A surface Ti atom (bonded to 5 N, and to N of the adsorbate; 0.1 Å below the adsorbate-free surface's top heavy atom) beside intact adsorbed trisilylamine on bare TiN(100) (coverage 0.86 per nm²) was studied in r2SCAN on r2SCAN+rVV10 geometries (remark: at best metastable, as a reacted form is lower), where its ground-state Bader charge of Ti equals 1.79 e and its Ti Bader charge (core-hole state, incl. hole charge) equals 1.42 e.

Within r2SCAN on r2SCAN+rVV10 geometries, a surface Ti atom (bonded to 8 Si, and to 2 C of the adsorbate; level with the adsorbate-free surface's top heavy atom) beside intact adsorbed thiophene on pristine (001) facet of C54-type TiSi2 (areal coverage of 0.64 per square nanometer) (remark: the thin slab distorts; the surface is metastable, as it has a lower form) is found to have a ground-state Bader charge of Ti of 1.25 e and a Ti Bader charge (core-hole state, incl. hole charge) of 0.85 e.